DFT results

HSE06 predicts that double perovskite NbScBa2O6 has a calculated smallest direct gap of 4.239 eV.
PBEsol gives In3Na3Se4S2 (space group C2/m, no. 12) a formation energy of -0.83 eV per atom.
HSE06 gives indium tin antimonide (InSnSb) (space group P3m1, no. 156) (at the lattice parameters of AuSnSb) (remark: without LO-TO splitting) a highest zone-center phonon of 147 cm⁻¹.
HSE06 predicts that CmPd2 (space group Fd-3m, no. 227) (remark: not the ground state) has a calculated band gap of 0.00 eV.
PET-MAD-S 1.6 (machine-learned potential) gives CdCs2Cl3I (space group I4mm, no. 107) a shear modulus (Hill average) of 7.85 GPa, a Young's modulus (Hill average) of 20.26 GPa, an elastic constant C11 of 32.97 GPa, an elastic constant C12 of 9.45 GPa, an elastic constant C13 of 8.77 GPa and an elastic constant C33 of 25.93 GPa.
HSE06 gives Sn3Ge8Si (space group P3m1, no. 156) (sheared by +4.5% between the [11-20] and [0001] axes) a calculated band gap of 0.00 eV.
AM05 predicts that gold aluminum silicide (AuAl4Si) (space group P4/mmm, no. 123) has a volume of 17.8 Å³ per atom.
rMS-RPBEl predicts that the Ca-Ir-Au compound Ca3Ir2Au (space group P4/mmm, no. 123) (remark: doubtful) has a density of states within about 0.2 eV of the Fermi level of 0.340 states/eV per atom.